1. CsTaSe3 (#36): r2SCAN meta-GGA ρ_calc 5.75 g/cc, cohesive energy 4.43 eV atom⁻¹